Task: estimate the GGA-PBEsol result for diffusion of the pair of substitutional Mo and a vacancy on Al sites along the (211) twin boundary in θ-CuAl2 (remark: not checked against measurements).
Answer: ΔE_seg (reference: same defect in bulk CuAl2, negative = segregation favored) -0.82 eV